sodium metathioborate (NaBS$_{2}$) (R-3c, no. 167); r2SCAN (on a learned potential's structures, which DFT didn't relax again where its forces were small, with any size correction from that potential's own relaxations); E$_{m}$(V_Na) 0.21 eV